In2Ag9Au (P4/mmm), biaxially strained by +2.4% in the (100) plane; MACE-MPA-0 (machine-learned potential); energy difference ΔE with respect to the unstrained lattice: 3.197 meV atom⁻¹; average in-plane normal stress (+ tensile, − compressive): 1.034 GPa
tetrataenite (FeNi), biaxially strained by +1.5% in the (100) plane; EAM (force field); energy difference ΔE with respect to the unstrained lattice: 4.445 meV atom⁻¹; average in-plane normal stress (+ tensile, − compressive): 4.072 GPa